crystal	symmetry	functional	volume [Å³ per atom]
Mn5CrTi2B2	P4/mbm, tetragonal	r²SCAN	11.3
BiLa2NaO6	P2_1/c, monoclinic	r²SCAN	14.7
Cr4LaC4	I4/m, tetragonal	r²SCAN	11.6
CrHo2O6	C2/c, monoclinic	r²SCAN	12.0
Pb2ThF8	C2/m	r2SCAN+rVV10	14.6
Ni2TiZr2	Immm, orthorhombic	r²SCAN	16.8
Cu10MgO26P6	P-1, triclinic	r²SCAN	11.5
Ga2ZnMg8	C2/m, monoclinic	r²SCAN	20.2
MoMn2NaF8	Cmmm, orthorhombic	r2SCAN+U	13.6
Pt6CoNb	C2/m, monoclinic	r²SCAN	15.1
Ti6CoCu	I4/mmm	r²SCAN	15.4
barium phosphide	P-3m1, trigonal	r2SCAN+rVV10	35.2
AlGa12Y2	P4/nbm, tetragonal	r²SCAN	19.0
RuYKH6	F-43m, cubic	r²SCAN	10.7
MnEuKO3	Cmcm, orthorhombic	r2SCAN+U	17.7
BaAg3In2	Cmcm	r²SCAN	25.6
SnLa3Na3S8	R-3m, rhombohedral	r2SCAN+rVV10	25.8
NbAgBaSe4	P2_1/m, monoclinic	r2SCAN+rVV10	28.6
Hg2KCs3F9	P-3m1, trigonal	r²SCAN	20.0
RhAlAc2O6	Fm-3m, cubic	r²SCAN	12.1
ammonium tin tribromide	P2_1, monoclinic	r2SCAN+rVV10	19.0
ErPm2Li3Se6	C2/m, monoclinic	r²SCAN	23.9
Pt4IrFe5	Pmmm, orthorhombic	r²SCAN	13.8
BiAg2LaO2S2	P4mm, tetragonal	r²SCAN	18.4